Calculated properties

At the RPBE level, substitutional Cl on the Co sublattice at the Σ5 (310)/[001] STGB in fluorite CoSi$_{2}$ (one solute atom per 0.89 nm²) (remark: not checked against measurements; the host has moments that may be an artifact; the fracture surfaces are metastable) shows a Rice-Wang change in the work of separation per solute atom (negative if embrittling) (solute left where the cleavage finds it) of -4.58 eV.
According to r2SCAN+rVV10, F* on clean α-Al$_{2}$O$_{3}$(1-102) (coverage 0.82 per nm²) (remark: the gap nearly closes, so it's sensitive to the cell and method) has a shortest bond from adsorbate F to surface Al of 1.67 Å.